First-principles data

Task: estimate the rev-vdW-DF2 result for Sc2Ge2Te5 (P-3m1).
Answer: hole effective mass mh* harmonically averaged over directions 0.672 m_e

Q: What does r2SCAN give for B20 CoSi (P2_13)?
A: The a-axis length is 4.383 Å, the ρ is 6.864 g/cm^3, the mean NN distance is 2.294 Å, the distance from cobalt to the closest atom in its first coordination shell is 2.294 Å and the longest Co bond length in the first coordination shell is 2.696 Å.
Experiment gives CoSi (P213) a = 4.438 Å (B20 (FeSi type)) and a density of 6.6 g/cm³ (cubic).

Q: What does PBE give for ScGa2AlO6 (R3) (R3 order with 54% unlike pairs)?
A: The theoretical band gap Eg is 3.73 eV.

Q: What does vdW-DF give for NbWTe4 (P-6m2)?
A: The D(E) averaged from about 0.2 eV below to about 0.2 eV above EF is 0.557 states/eV per atom, the Voigt–Reuss–Hill shear modulus is 19.64 GPa, the polycrystalline Young's modulus (Hill) is 49.11 GPa, the elastic modulus C11 is 100.3 GPa, the elastic modulus C12 is 30.68 GPa and the elastic modulus C13 is 12.53 GPa.

Q: What does r2SCAN give for YMnGa (P4/nmm)?
A: The D(E) averaged from about 0.2 eV below to about 0.2 eV above EF is 0.638 states/eV per atom, the electron spin polarization in an energy window around EF is -1.37 % and the highest spin magnetic moment among all atomic sites is 3.375 μ_B.

Q: What does PBEsol give for IrNi7Si8 (Cm) (+2% biaxial strain in the (001) plane)?
A: The a-axis length is 10.56 Å, the cell length b is 6.787 Å, the c lattice constant is 5.535 Å, the ρ is 6.928 g/cm^3, the mean NN distance is 2.297 Å and the distance from iridium to the closest atom in its first coordination shell is 2.356 Å.

Task: estimate the r2SCAN result for TiPdGe (P4/nmm) (on the lattice of MoPdGe).
Answer: D(E) averaged from about 0.2 eV below to about 0.2 eV above EF 0.744 states/eV per atom

Q: What does SevenNet-l3i5 (machine-learned potential) give for NaYSn2O6 (P4/mmm)?
A: The elastic modulus C44 is 59.94 GPa, the Voigt-Reuss-Hill Poisson ratio ν_VRH is 0.287, the speed of sound (longitudinal, polycrystalline) is 6.748 km s⁻¹, the polycrystalline transverse sound velocity is 3.689 km s⁻¹ and the Debye temperature from elastic constants is 517.9 K.

Task: estimate the HSE06@PBE result for ordered Mg0.5Zn0.5O (C2/m) (uniaxial [100] strain of -2.4%).
Answer: theoretical band gap Eg 4.11 eV
Experiment gives Mg0.5Zn0.5O (alloy) a band gap of 4.5 eV (film).

Q: What does PBE give for TiPdAgAl (F-43m)?
A: The volume is 16.0 Å³/atom.

Task: estimate the GW (G₀W₀@PBE) result for TiSi2C3 (I-4m2) (biaxial ε∥ = -1%, (001) plane).
Answer: theoretical band gap Eg 1.33 eV

Q: What does HSEsol give for Ag2InGaO4 (C2/m)?
A: The theoretical smallest direct gap is 2.154 eV.

Q: What does CHGNet 0.3.0 (machine-learned potential) give for Li2MnO2F (Cc) (biaxial ε∥ = -2%, (001) plane)?
A: The total energy per atom referenced to zero strain is 3.129 meV atom⁻¹ and the average in-plane normal stress (+ tensile, − compressive) is -2.830 GPa.

Task: estimate the PET-MAD-S 1.6 (machine-learned potential) result for ordered Sc0.5In0.5N (R-3m).
Answer: Voigt–Reuss–Hill shear modulus 124.4 GPa, polycrystalline Young's modulus (Hill) 308.8 GPa, elastic modulus C11 387.8 GPa, elastic modulus C12 112.3 GPa, elastic modulus C13 98.15 GPa and elastic modulus C33 393.3 GPa

Q: What does PBE+D3(BJ) give for SnSTe (P-6m2)?
A: The D(E) averaged from about 0.2 eV below to about 0.2 eV above EF is 0.427 states/eV per atom.

Task: estimate the PET-OMAD-S+D3(BJ) (machine-learned potential) result for Sc2GaAl3N6 (Cm).
Answer: Voigt–Reuss–Hill shear modulus 175.5 GPa, polycrystalline Young's modulus (Hill) 419.0 GPa, Voigt-Reuss-Hill Poisson ratio ν_VRH 0.194, speed of sound (longitudinal, polycrystalline) 9.795 km s⁻¹, polycrystalline transverse sound velocity 6.036 km s⁻¹ and Debye temperature from elastic constants 941.9 K